Simulation summary

hybrid DFT (HSE06) gives NaScSTe in R3m a calculated energy gap of 1.39 eV.

DFT (r2SCAN) predicts that the (100) surface plane of Sr2TiSnO6 in I4/m (5.6 Å film) has a calculated energy gap of 3.59 eV.

DFT (PBE) predicts that ordered Hf0.5Zr0.5O2 in P21 has a calculated energy gap of 3.73 eV.

WC gives 2H-TaS2 in P63/mmc a calculated energy gap of 0.00 eV.

HSE06@PBE predicts that Y2AsPO8 in I-4m2 has a calculated energy gap of 6.05 eV.

DFT (PBEsol) predicts that Hf2PtCu in P4/mmm has a calculated energy gap of 0.00 eV.

DFT (PBE) gives MoRu in Pm-3m a calculated energy gap of 0.00 eV. Experiment gives Mo0.5Ru0.5 (alloy) a band gap of 0 eV (a metal, no gap).

PBE0@PBE predicts that ordered Ga0.5Al0.375In0.125N in R-3m has a calculated energy gap of 3.04 eV.

DFT (PBEsol) predicts that CaMgRb2F6 in Fm-3m has a calculated energy gap of 6.58 eV.

PW91 predicts that the (001) surface plane of B33 ZrPt (12.8 Å film) has a calculated energy gap of 0.00 eV. Experimentally, bulk ZrPt (Cmcm) has a band gap of 0 eV (a metal, no gap).

DFT (PBEsol) gives the (100) surface plane of GeSc2Te4 in I-4m2 (8.7 Å film) a calculated energy gap of 0.47 eV.

DFT (PBE) gives In5GaAs6 in Cm a calculated energy gap of 0.00 eV.